Calculated properties

cubic In₂O₃, tungsten-vacancy pair (W_In–V_In), charge +1, spin 1/2, on the In site with 6 O at a mean 2.18 Å and the In site with 6 O at a mean 2.19 Å, about C1 symmetry, nucleus: In with 6 O at 2.07 to 2.30 Å, 2.3 Å from the atom with the most spin / hybrid DFT (HSE06) (remark: this charge is never the stable one; the isotropic part lacks core polarization) / isotropic ¹¹⁵In hyperfine coupling a: -147 MHz / axial ¹¹⁵In hyperfine coupling b (A∥ = a + 2b): -1.83 MHz